DFT results

r²SCAN ΔSCF on HSE06 geometries run on monoclinic HfO₂(001) film on an amorphous SiO₂ substrate, O atom (bonded to 3 Si at 1.77 to 1.88 Å; 2.2 Å from the defect's centre; 2.6 Å into the amorphous SiO2 from the interface) at an O vacancy (charge +2; 4.6 Å into the amorphous SiO2 from the interface) in a stack (remark: atoms' shifts narrowly missed their lab check; one small model of the interface) finished: O 1s core-level shift relative to the same atom in the defect-free structure = 3.09 eV
r²SCAN + T-matrix and Boltzmann transport run on wurtzite AlN (P6₃mc), point defect Co_Al, charge +1, 5 unpaired electrons, no free-carrier scattering, 1e20 defects/cm³, averaged over directions (remark: this method missed its lab check on dopants that give free carriers; the defect's scattering is probably a little low; leaves out scattering by the defect's spin or reorientation) finished: lattice thermal conductivity suppression (1 − κL/κL,0) at 300 K = 45 %, additional thermal resistivity at 300 K = 2.4 m K/kW
harmonic transition-state theory on r²SCAN+rVV10//rev-vdW-DF2 run on decomposition of surface-bound Mo(CH₂CHCHCH₂)₃ to surface-bound Mo(CH₂CHCHCH₂)₂(CH₂CHCCH₂) and hydrogen adatom on Mo(110) (remark: the same calculation in rev-vdW-DF2 missed its lab check on barriers; the barrier may be far too high, as the path may not begin at the reactant's lowest pose) finished: log10(k1/s⁻¹), forward step, T = 200 °C = 4.8, log10(k1/s⁻¹), forward step, T = 300 °C = 6.4, log10(k1/s⁻¹), forward step, T = 400 °C = 7.6
TASK on r²SCAN geometries run on GaAlAs₂ (space group P-4m2) with 12.5% of the Ga atoms replaced by Si (1.4×10²¹ cm⁻³), ordered alloy, periodic array of neutral dopants, at the undoped r2SCAN lattice, no spin-orbit coupling (remark: the same calculation in HSE06 missed its lab check) finished: optical effective mass along the c axis (undoped host, rigid bands, same electron concentration) = 0.422 mₑ, in-plane (⊥ c) electron optical mass for the rigid-band host at equal carrier concentration = 0.364 mₑ
r²SCAN+rVV10//rev-vdW-DF2 run on the reaction Ti(CH3)2Cp2* → Ti(CH2)(CH3)Cp2* + H* on Si-terminated C54-TiSi2(111) precovered with 5.5 I per nm², 1.82 nm² cell (remark: the same calculation in rev-vdW-DF2 missed its lab check on clean surfaces' barriers; the surface itself rearranges; the layer rearranges into a higher form than its reference, and a lower one may exist) finished: reaction barrier measured from the adsorbed reactant = 1.32 eV
r²SCAN ΔSCF on r²SCAN+rVV10 geometries run on bare NiSi(010), in the setting Pnma, whose b is the shortest axis, C atom (bonded to 3 H and C; one of 4 alike) of intact adsorbed Zr(NEtMe)4, coverage 0.44 per nm² (remark: not checked against measurements; the thin slab distorts; the surface is metastable, as it has a lower form; partly dissociated, with a bond stretched by over 18%) finished: core-level C 1s binding-energy shift (relative to C bonded to 3 H and C in gaseous Zr(NEtMe)4, after adding the adsorbate-free surface's work function) = -0.73 eV, initial-state part of the C 1s shift (relative to C bonded to 3 H and C in gaseous Zr(NEtMe)4, after adding the adsorbate-free surface's work function) = 1.30 eV, final-state (screening) part of the C 1s shift (relative to C bonded to 3 H and C in gaseous Zr(NEtMe)4, after adding the adsorbate-free surface's work function) = -2.03 eV
HSE06 on r²SCAN geometries run on bulk GaN (P63mc) in which aluminum occupies 2.78% of the gallium positions (impurity density 1.2×10²¹ cm⁻³), periodic array of neutral dopants, at the undoped r2SCAN lattice, no spin-orbit coupling (remark: not checked against measurements) finished: CB velocity ratio (doped/undoped, corrected for zone folding, at the EF expected for 1 e⁻ per dopant) = 1, Bloch spectral weight of the unfolded CB where EF would lie if each dopant donated one electron = 100 %, proportion of conduction-band wavefunction weight on Al sites at EF assuming one electron per dopant = 0.4 %, wavefunction weight of the undoped conduction band on the replaced atom, at the nominal Fermi level for one electron per impurity atom = 1.0 %
r²SCAN + T-matrix and Boltzmann transport run on C (Fd-3m), Cr on C's site, charge +1, 1 unpaired electron, no free-carrier scattering, 1e20 defects/cm³ (remark: this method missed its lab check on dopants that give free carriers; leaves out scattering by the defect's spin or reorientation; rough, as its electronic state depends on the k-points; sensitive to a small gap between the defect's levels) finished: mean phonon-defect scattering rate τ⁻¹ at 4 THz from the mass perturbation VM alone = 0.58 ns⁻¹, mean phonon-defect scattering rate τ⁻¹ at 6 THz from the mass perturbation VM alone = 4.2 ns⁻¹, mean phonon-defect scattering rate τ⁻¹ at 8 THz from the mass perturbation VM alone = 24 ns⁻¹, mean phonon-defect scattering rate τ⁻¹ at 12 THz from the mass perturbation VM alone = 360 ns⁻¹, mean phonon-defect scattering rate τ⁻¹ at 16 THz from the mass perturbation VM alone = 97 ns⁻¹, mean phonon-defect scattering rate τ⁻¹ at 24 THz from the mass perturbation VM alone = 74 ns⁻¹
HSE run on α-quartz GeO₂ (P3₁21), point defect v_Ge, net spin 1 μB at charge -1 and 0 μB at charge -2, in a metastable form at charge -1 (remark: one charge is never the lowest (negative U)) finished: E(1-/2-) - E_VBM = 3.34 eV, E_CBM - E(1-/2-) = 2.24 eV
r²SCAN+rVV10//rev-vdW-DF2 run on reaction Si2Cl6* → 2 SiCl3* on Si-terminated PtSi(011) (axes b < a < c) precovered with 17.7 Pt per nm², 1.58 nm² cell (remark: the same calculation in rev-vdW-DF2 missed its lab check on clean surfaces' barriers; a lower path, on which other bonds change too, may exist; only an estimate, as no saddle converged) finished: reaction barrier measured from the adsorbed reactant = 0.67 eV, transition-state energy referenced to the vapor-phase reactant = -0.36 eV
r²SCAN run on TaAs (I41md), free-standing 4.1 nm thick (001) film, 28 atomic layers, unlike faces with the top one Ta-terminated, 300 K, current along the more conductive in-plane <100> axis, by projection on atomic spheres (remark: the relaxation wasn't fully converged; magnetic here, unlike the bulk, perhaps spuriously; its moments are unsure) finished: fraction of the ballistic conductance carried by layer 13 from the top (Ta) = 2.6 %, fraction of the ballistic conductance carried by layer 14 from the top (As) = 0.5 %, fraction of the ballistic conductance carried by layer 15 from the top (Ta) = 3.1 %, fraction of the ballistic conductance carried by layer 16 from the top (As) = 0.5 %, fraction of the ballistic conductance carried by layer 17 from the top (Ta) = 3.0 %, fraction of the ballistic conductance carried by layer 18 from the top (As) = 0.6 %
GGA-PBEsol run on bare Ir(111), band of the wag of NH2 bonded to two Ir (the lower in wavenumber of 2 such; one mode per cell) at the reacting site after the step N2H4 → NH2* + NH2* (N2H4 dissociates at its N-N bond), 1.0 nm² cell (remark: such values missed their lab check in r2SCAN+rVV10; the product may have lower forms) finished: harmonic vibrational frequency = 789 1/cm
r²SCAN on HSE06 geometries run on α-Al₂O₃ (R3̄c), Ga_Al–C_Al, charge 0, spin 1/2, about C1 symmetry, nucleus: O with 4 Al at 1.84 to 1.97 Å, 2.57 Å from the atom with the most spin (remark: this charge is never the stable one) finished: electric quadrupole interaction constant eQV_zz/h of O-17 = 2.52 MHz, N↑ − N↓ in the atom's Voronoi cell = 0.017 electrons
r²SCAN run on 4H-SiC, Ti_Si–Be_Si, 4H polytype, charge -2, on the Si site with 4 C at 1.89 to 1.90 Å and the Si site with 4 C at 1.88 to 1.89 Å, atom: Be with 4 C at 1.88 to 1.92 Å, part of the defect finished: ground-state Bader charge of Be = 1.64 e
rev-vdW-DF2 run on Q³ α-cristobalite SiO₂(101) surface (4.9 SiOH nm⁻²), band of the O-H stretch of weakly hydrogen-bonded OH bonded to Si (the lower in wavenumber of 2 such; one mode per cell) at the reacting site before the step O-HfI3* + NH3 → O-HfI2(NH2)* + HI (earlier: HfI4 binds at O-H and loses I as HI), 1.6 nm² cell finished: average bond length for the stretching mode = 0.982 Å
r²SCAN run on non-crystalline In–Ga–Zn oxide with [In]:[Ga]:[Zn] = 1:3:6, O atom (bonded to 4 Zn; to 1 In and 3 Zn without the defect; 3.14 Å from the defect) at interstitial H (charge -1; as a hydroxyl; nearest metals Ga at 2.5 Å, Zn at 2.7 Å, Ga at 2.8 Å, Zn at 2.9 Å and In at 2.9 Å) (remark: such values missed their lab check; a learned potential made the glass; metals trap two of the electrons, and in HSE06 such forms are almost never as stable as charge +1; includes a lasting rearrangement of the glass; the sign means little, as η is near 1) finished: ¹⁷O QCC (C_Q) = -1.80 MHz, EFG tensor asymmetry = 0.90